* HfNi₉Sn₂ [P4/mmm], 119Sn Mössbauer spectroscopy: r²SCAN Sn IS vs. CaSnO₃ or SnO₂ 1.39 mm/s, quadrupolar splitting for Sn -0.05 mm/s, tin electric field gradient (Vzz) 0.63 ×10²¹ V/m², ηQ(Sn) 0.00
* U₂Co₂Sn [P4/mbm], 119Sn Mössbauer spectroscopy: r²SCAN Sn IS vs. CaSnO₃ or SnO₂ 1.73 mm/s, quadrupolar splitting for Sn -0.75 mm/s, tin electric field gradient (Vzz) 9.01 ×10²¹ V/m², ηQ(Sn) 0.00
* chalcopyrite ZnSnAs₂, 119Sn Mössbauer spectroscopy: r²SCAN+rVV10 Sn IS vs. CaSnO₃ or SnO₂ 1.80 mm/s, quadrupolar splitting for Sn -0.03 mm/s, tin electric field gradient (Vzz) 0.39 ×10²¹ V/m², ηQ(Sn) 0.00
* Fr₂SnS₄ [C2/m], 119Sn Mössbauer spectroscopy: r²SCAN+rVV10 Sn IS vs. CaSnO₃ or SnO₂ 1.40 mm/s, quadrupolar splitting for Sn 1.45 mm/s, tin electric field gradient (Vzz) -17.2 ×10²¹ V/m², ηQ(Sn) 0.34
* Ba₂TiSnO₆ [Fm3̄m], 119Sn Mössbauer spectroscopy: r²SCAN Sn IS vs. CaSnO₃ or SnO₂ 0.09 mm/s, quadrupolar splitting for Sn 0.00 mm/s
* Ba3Zn2Sn2 [C2/m], 119Sn Mössbauer spectrum: r²SCAN Sn IS vs. CaSnO₃ or SnO₂ 2.02 mm/s, quadrupolar splitting for Sn -1.62 mm/s, tin electric field gradient (Vzz) 18.7 ×10²¹ V/m², ηQ(Sn) 0.53
* Sc₅AlSn₃ [P6₃/mcm], 119Sn Mössbauer spectroscopy: r²SCAN Sn IS vs. CaSnO₃ or SnO₂ 1.80 mm/s, quadrupolar splitting for Sn 0.83 mm/s, tin electric field gradient (Vzz) 8.66 ×10²¹ V/m², ηQ(Sn) 1
* Fe₅Sn [C2/m], 119Sn Mössbauer spectroscopy: r²SCAN Sn IS vs. CaSnO₃ or SnO₂ 1.35 mm/s, quadrupolar splitting for Sn 0.19 mm/s, tin electric field gradient (Vzz) -2.23 ×10²¹ V/m², ηQ(Sn) 0.29
* Ti₄SnC₂ [R3̄m], 119Sn Mössbauer spectroscopy: r²SCAN Sn IS vs. CaSnO₃ or SnO₂ 2.04 mm/s, quadrupolar splitting for Sn 2.50 mm/s, tin electric field gradient (Vzz) -30.2 ×10²¹ V/m², ηQ(Sn) 0.00
* BaSn₆Te₈ [P3̄], 119Sn Mössbauer spectroscopy: r²SCAN+rVV10 Sn IS vs. CaSnO₃ or SnO₂ 3.27 mm/s, quadrupolar splitting for Sn 0.20 mm/s, tin electric field gradient (Vzz) -2.31 ×10²¹ V/m², ηQ(Sn) 0.46
* Sr₃SnRuO₇ [I4mm], 119Sn Mössbauer spectroscopy: r²SCAN Sn IS vs. CaSnO₃ or SnO₂ -0.03 mm/s, quadrupolar splitting for Sn -0.20 mm/s, tin electric field gradient (Vzz) 2.45 ×10²¹ V/m², ηQ(Sn) 0.00
* Ag₃InSn₂ [Cmcm], 119Sn Mössbauer spectroscopy: r²SCAN Sn IS vs. CaSnO₃ or SnO₂ 2.42 mm/s, quadrupolar splitting for Sn 0.97 mm/s, tin electric field gradient (Vzz) -10.9 ×10²¹ V/m², ηQ(Sn) 0.67